DFT results

monoclinic BaBi<sub>2</sub>O<sub>3</sub>S<sub>3</sub> [Cm] was studied in r²SCAN+D3(BJ) (remark: doubtful: it includes the strain energy of another functional's geometry), where its enthalpy of mixing ΔH<sub>mix</sub> from the P-31m end members BaBi<sub>2</sub>O<sub>6</sub> and BaBi<sub>2</sub>S<sub>6</sub> equals -21.65 meV/atom.
Within hybrid DFT (HSE06), monoclinic BaBi<sub>2</sub>O<sub>4</sub>S<sub>2</sub> [C2] is found to have an enthalpy of mixing ΔH<sub>mix</sub> from the P-31m end members BaBi<sub>2</sub>O<sub>6</sub> and BaBi<sub>2</sub>S<sub>6</sub> of 4.232 meV/atom.